DFT results

Crystal & Space group & System & Theory & Remark & Result \\
\hline
fluorite-type HgF2 & - & - & DFT-r2SCAN & - & harmonic average of the effective mass of holes over crystal directions 2.573 m_0 \\
antifluorite Li2Se & - & at 6 GPa & PW91 & - & harmonic average of the effective mass of holes over crystal directions 0.545 m_0 \\
griceite (LiF) & - & +0.5% uniaxial strain along [001] & DFT-r2SCAN & doubtful & harmonic average of the effective mass of holes over crystal directions 2.327 m_0 \\
K4IF3 & Pm-3m & - & DFT-PBEsol & - & harmonic average of the effective mass of holes over crystal directions 1.343 m_0; Hill shear modulus 10.52 GPa; isotropic Young's modulus in the Voigt–Reuss–Hill (VRH) scheme 26.62 GPa; highest Γ-point phonon frequency of the simulation cell 255.1 cm-1; ν_VRH 0.265; vL (polycrystal) 3.620 km/s \\